| Crystal | Space group | System | Method | Remark | E − E(Cc ordering) [meV per atom] |
|---|---|---|---|---|---|
| Cu<sub>2</sub>SiS<sub>3</sub> | Imm2 | - | r2SCAN0 | doubtful: it includes the strain energy of another functional's geometry | 15.32 |
| InCuSeS | C2 | ordered P1 structure with 50% unlike-atom pairs | mBEEF | doubtful: it includes the strain energy of another functional's geometry | 68.19 |
| HgZnSeTe | C2 | P1 order with 67% unlike pairs | MACE-MPA-0+D3(BJ) (machine-learned potential) | - | 9.181 |
| Cu<sub>2</sub>SiSe<sub>3</sub> | Cm | atomic ordering with Cm symmetry | DFT (LDA) | doubtful: it includes the strain energy of another functional's geometry | 88.83 |